Calculated properties

Rb2MgCdF6 [Fm-3m, #225]; DFT-HSE06; computed widest gap near the Fermi level 7.378 eV; computed gap between filled and empty levels 7.378 eV
tetragonal YNbO4, Nb-site Re, 1 out of 8; r2SCAN+rVV10; net spin moment of the cell 2 μB; largest spin moment on one atom 0.960 μB
Rh2Co5 (11-20) surface [R-3m, #166], 3.8 Å thick film; DFT-PBEsol; net magnetic moment 1.52 μB/atom
LaCu2Sb2 [Cmme, #67]; DFT-PBEsol; density of states within about 0.4 eV of the Fermi level 0.310 states/eV per atom
Ge3Si5C6 [Cm], neutral Ge vacancy (next to 3 C), 42-atom cell; DFT-r2SCAN; density of states within about 0.4 eV of the Fermi level 0.167 states/eV per atom
CsAlH2 (100) surface [Cmcm, #63], 5.9 Å thick film; vdW-DF3-opt2 (remark: doubtful: it includes the strain energy of another functional's geometry); surface energy 0.35 J/m2
CsBr3 [Pnma, #62], Br-site Se (4-fold site), 1 out of 24; DFT-PBEsol; net spin moment of the cell 1 μB; largest spin moment on one atom 0.312 μB
YbCdSn (10-10) surface [P-62m, #189], 19.4 Å thick film; DFT-PBEsol (remark: doubtful); density of states within about 0.2 eV of the Fermi level 2.618 states/eV per atom
CuSi2P3 [Cc, #9], P-site As (site 2 of 3), 1 out of 18; DFT (LDA); computed widest gap near the Fermi level 0.309 eV; computed gap between filled and empty levels 0.309 eV
Cd3HgZn4S8 [Pm, #6], Cd-site In (site 3 of 3), 1 out of 6; DFT-PBEsol; computed widest gap near the Fermi level 0.935 eV; computed gap between filled and empty levels 0.000 eV
Rh2Ni3 (10-11) surface [R-3m, #166], 4.5 Å thick film; DFT-PBEsol; work function 4.97 eV
LaTiPO [P4/nmm, #129]; r2SCAN+SOC; density of states within about 0.4 eV of the Fermi level 0.458 states/eV per atom
Mg6Pd2Cu [P-3m1, #164], Cu-site Fe, 1 out of 4; DFT-r2SCAN; density of states within about 0.4 eV of the Fermi level 0.352 states/eV per atom; spin polarisation near the Fermi level -9.51 %; net spin moment of the cell 2.772 μB; largest spin moment on one atom 2.968 μB
MnCoGe (10-10) surface [P-62m, #189], 10.5 Å thick film; DFT-PBEsol; work function 4.40 eV
Co5Pd2Ni [R3m]; DFT-PBEsol; density of states within about 0.4 eV of the Fermi level 1.111 states/eV per atom; spin polarisation near the Fermi level -62.27 %; largest spin moment on one atom 1.796 μB
CuAgCd4Ga2Se8 [Pm, #6]; PET-OMAD-S+D3(BJ) (machine-learned potential); transverse speed of sound in a polycrystal 1.685 km/s; elastic Debye temperature 194.7 K